Calculated properties

Formula; Symmetry; Case; Theory; Result
TiV3In2C2; P3m1; -; PET-MAD-S 1.6 (machine-learned potential); formation energy -0.56 eV/atom
TiSn2Se6; C2/m, no. 12; (001) in-plane biaxial strain of -1%; r2SCAN+rVV10; density of states within about 0.2 eV of the Fermi level 0.136 states/eV per atom